Computed values

Task: estimate the GGA-PBE result for ZrTa2Ni3Si6 (space group Immm).
Answer: a 5.110 Å, lattice parameter b 7.576 Å and c 17.01 Å

Task: estimate the GGA-PBEsol result for ordered Sc0.4In0.4Ga0.2N (space group R3m, no. 160) (+0.5% isotropic strain within the (0001) plane).
Answer: a 3.205 Å, c 38.63 Å, ρ_calc 6.660 g/cc, average nearest-neighbor distance 2.237 Å, shortest bond length from N to its first coordination sphere 2.180 Å and maximum first-shell bond length around nitrogen 2.323 Å

Task: estimate the PBE+U result for BaGdZn (space group Pnma).
Answer: a 7.007 Å, lattice parameter b 5.557 Å and c 10.30 Å

Q: What does r²SCAN give for ordered PbSe0.875Te0.125 (space group C2/m, no. 12) (+2% isotropic strain within the (100) plane)?
A: The a is 15.00 Å, the lattice parameter b is 8.973 Å, the c is 7.778 Å, the ρ_calc is 7.904 g/cc, the average nearest-neighbor distance is 3.110 Å and the shortest bond length from Te to its first coordination sphere is 3.215 Å.

Task: estimate the LDA result for Sr2ZrRuO6 (space group P4/mbm) (+1% uniaxial strain along [110]).
Answer: a 5.545 Å, c 8.077 Å, ρ_calc 6.200 g/cc, average nearest-neighbor distance 2.101 Å, shortest bond length from Zr to its first coordination sphere 2.035 Å and maximum first-shell bond length around zirconium 2.061 Å

Task: estimate the GGA-PBEsol result for Hf2Ti2AlN3 (space group P-3m1).
Answer: a 3.073 Å, c 23.99 Å, ρ_calc 8.830 g/cc, average nearest-neighbor distance 2.238 Å, shortest bond length from Ti to its first coordination sphere 2.080 Å and maximum first-shell bond length around titanium 2.153 Å

Task: estimate the GGA-PBE result for NbVN2 (space group P3m1, no. 156) (uniaxial strain ∥ [1-100]: -1%).
Answer: a 3.088 Å, c 5.732 Å, ρ_calc 5.980 g/cc, average nearest-neighbor distance 1.908 Å, shortest bond length from V to its first coordination sphere 1.840 Å and maximum first-shell bond length around vanadium 1.945 Å

Q: What does GGA-PBE give for Co4HfZrSi4 (space group Cmmm) (at 5 GPa)?
A: The a is 5.245 Å, the lattice parameter b is 9.589 Å, the c is 5.244 Å, the ρ_calc is 7.779 g/cc, the average nearest-neighbor distance is 2.357 Å and the shortest bond length from Zr to its first coordination sphere is 2.866 Å.